v2-sregTM predicts that a (110) slab of intermetallic MgIrAgIn (F-43m, cubic) (4.6-Å-thick slab) has a work function of 4.02 eV.
HISS predicts that a (110) slab of intermetallic MgPt8 (I4/mmm, tetragonal) (17.6-Å-thick slab) has a work function of 5.61 eV.
AM05 predicts that a (100) slab of intermetallic MgAuZn2 (I-4m2, tetragonal) (10.1-Å-thick slab) has a work function of 3.69 eV.
r2SCAN+rVV10 gives C substituting for H in a sheet of LuHCl (sublattice concentration 1/8) (remark: doubtful) a work function of 3.85 eV.
r²SCAN predicts that a neutral S-site vacancy (site 2 of 3) in a sheet of SnTiS3Se (36-atom simulation cell) (remark: doubtful) has a work function of 5.67 eV.
PBEsol gives a sheet of Sc4C2F3 a work function of 3.91 eV.
HSE06 gives the (11-20) surface of TaNi2P2 (P-3m1) (14.6 Å film) a work function of 4.84 eV.
HSEsol gives the (110) surface of Ti3AlO (Cmcm) (8.7 Å film) a work function of 3.50 eV.
PBEsol predicts that a (100) slab of strontium iridium germanide (SrIrGe3) (I4mm, tetragonal) (8.9-Å-thick slab) has a work function of 3.98 eV.
r²SCAN predicts that a (11-20) slab of intermetallic Ta2W2Mo (R-3m, rhombohedral) (9.0-Å-thick slab) has a work function of 4.75 eV.
LDA predicts that a (110) slab of vanadium antimonide (V5Sb4) (I4/m, tetragonal) (13.8-Å-thick slab) has a work function of 4.56 eV.
r2SCAN+SOC gives a (11-20) slab of intermetallic Ba2Pt2Al (R-3m, rhombohedral) (6.5-Å-thick slab) a work function of 2.27 eV.
WC gives the (101) surface of TiTa (P4/mmm) (10.3 Å film) a work function of 3.51 eV.
r²SCAN predicts that a (101) slab of intermetallic Ag3Cu2 (P4/nmm, tetragonal) (5.6-Å-thick slab) has a work function of 4.41 eV.
SOGGA predicts that a (111) slab of scandium gallium nitride (Sc6Ga2N) (Fm-3m, cubic) (5.0-Å-thick slab) has a work function of 3.88 eV.
r²SCAN predicts that a (110) slab of intermetallic Pd8Sn (I4/mmm, tetragonal) (11.7-Å-thick slab) has a work function of 4.91 eV.
HSE12 gives a (110)-oriented film of intermetallic HfFeRhAl (t ≈ 9 Å, outermost Al atoms replaced with Ga) (remark: doubtful) a work function of 4.11 eV.
r²SCAN gives a (100) slab of intermetallic MgSc2Au2 (P4/mbm, tetragonal) (19.1-Å-thick slab) a work function of 3.57 eV.
PBEsol gives the (110) surface of CsCl-type LaAg (Pm-3m) (10.6 Å film) a work function of 2.86 eV.
r2SCAN+SOC gives the (110) surface of MnP-type PdSi (Pnma) (4.4 Å film) a work function of 4.80 eV.
r²SCAN gives a (100) slab of gadolinium ruthenium silicide (GdRuSi) (P4/nmm, tetragonal) (4.2-Å-thick slab) a work function of 3.54 eV.
r2SCAN+SOC gives a (100) slab of cerium ruthenium silicide (CeRuSi3) (I4mm, tetragonal) (10.4-Å-thick slab) a work function of 4.08 eV.
AM05 predicts that a (100) slab of NbRbCs2OF5 (I4mm, tetragonal) (13.3-Å-thick slab) has a work function of 0.73 eV.
LDA predicts that a (100) slab of intermetallic ZrTiAg (P4/nmm, tetragonal) (10.4-Å-thick slab) has a work function of 3.21 eV.